Simulation summary

DFT (PBEsol) predicts that the (101) face of Nb2V10Au3Hg (space group Pmmm) has a surface energy γ of 2.32 J/m2. r2SCAN meta-GGA predicts that the (10-10) surface of Nb7S8 (space group P3m1) has a surface energy γ of 1.10 J/m2. r2SCAN meta-GGA gives the (101) face of Fe2ZnAl3 (space group I4_122) a surface energy γ of 1.80 J/m2. r2SCAN meta-GGA predicts that the (10-17) face of Ba3Mn2As2Te2 (space group R-3m) has a surface energy γ of 0.30 J/m2. r2SCAN+rVV10 gives the (100) face of tetraphosphorus nonaoxide (space group P2_1/m) a surface energy γ of 0.17 J/m2. r2SCAN+rVV10 predicts that the (01-12) face of BiCuSe2 (space group P3m1) has a surface energy γ of 0.43 J/m2. r2SCAN meta-GGA gives the (10-10) face of KNdAg6Sc3NbO12 (space group P312) (remark: may be polar) a surface energy γ of 0.89 J/m2. r2SCAN meta-GGA gives the (20-21) face of MAX-phase Ti2AlN a surface energy γ of 2.33 J/m2. r2SCAN meta-GGA predicts that the (001) face of Ta4CrSi3 (space group I4/mcm) has a surface energy γ of 2.94 J/m2. r2SCAN meta-GGA predicts that the (100) surface of SrAg2S2 (space group I41/amd) has a surface energy γ of 0.37 J/m2. r2SCAN meta-GGA gives the (211) face of Sc2MnFeRu2 (space group Ama2) a surface energy γ of 1.99 J/m2. r2SCAN meta-GGA gives the (001) surface of FePd6Au (space group P4/mmm) a surface energy γ of 1.49 J/m2. r2SCAN+rVV10 gives the (110) face of Zn6SbAs3 (space group Ia-3) a surface energy γ of 0.53 J/m2. DFT (PBEsol) gives the (100) surface of Co2Pd14S7 (space group Fmm2) a surface energy γ of 1.15 J/m2. r2SCAN+rVV10 gives the (10-11) face of alpha-manganese telluride a surface energy γ of 0.65 J/m2. r2SCAN meta-GGA predicts that the (113) face of Mg2NbN3 (space group Cmcm) (remark: may be polar) has a surface energy γ of 1.58 J/m2. r2SCAN meta-GGA gives the (10-11) face of La15Ge9O (space group P6_3mc) (remark: perhaps lowered by a distortion) a surface energy γ of 0.86 J/m2. r2SCAN meta-GGA gives the (10-10) face of Ni2Cu3 (space group P-3m1) a surface energy γ of 2.02 J/m2. r2SCAN meta-GGA gives the (110) face of Fe3Ni24Ge4Sb (space group Pm-3m) a surface energy γ of 2.12 J/m2. DFT (PBEsol) gives the (100) face of KSr2RuNb2O9 (space group P2/m) a surface energy γ of 1.04 J/m2. r2SCAN+rVV10 gives the (110) face of Sn4TeS3 (space group Pm-3m) (remark: perhaps lowered by a distortion) a surface energy γ of 0.23 J/m2. r2SCAN meta-GGA gives the (041) face of Co5AlSi2 (space group Pbam) a surface energy γ of 1.93 J/m2. r2SCAN meta-GGA predicts that the (001) face of NaSrNbVO6 (space group I4_122) has a surface energy γ of 1.03 J/m2. r2SCAN+rVV10 gives the (102) face of AgMn2AlTe4 (space group I-42m) a surface energy γ of 0.49 J/m2.